Calculated properties

| compound | functional | remark | harmonic free energy of adsorption at 10 Pa (200 °C) [eV] | harmonic free energy of adsorption at 10 Pa (300 °C) [eV] | harmonic free energy of adsorption at 10 Pa (400 °C) [eV] |
|---|---|---|---|---|---|
| N2 adsorbed on Al-terminated Ni2Al3(10-11) | r²SCAN+rVV10//rev-vdW-DF2 | the same calculation in rev-vdW-DF2 missed its lab check on binding energies | -0.14 | 0.12 | 0.37 |